## excess oxygen atom in a-W₂C, ensemble average over cells
r2SCAN on a learned potential's geometries results
remark: a learned potential made the glass; too high, as those sites weren't relaxed in DFT
median energy of its other sites above the most stable: 2.31 eV

## excess hydrogen atom in a-Mo₂C, ensemble average over cells
r2SCAN on a learned potential's geometries results
remark: a learned potential made the glass; too high, as those sites weren't relaxed in DFT
median energy of its other sites above the most stable: 0.70 eV

## excess oxygen atom in a-W₄N, ensemble average over cells
r2SCAN on a learned potential's geometries results
remark: a learned potential made the glass; too high, as those sites weren't relaxed in DFT
median energy of its other sites above the most stable: 1.78 eV

## excess oxygen atom in a-Ti₃₅Al₁₅N₅₀, ensemble average over cells
r2SCAN on a learned potential's geometries results
remark: a learned potential made the glass; too high, as those sites weren't relaxed in DFT
median energy of its other sites above the most stable: 3.28 eV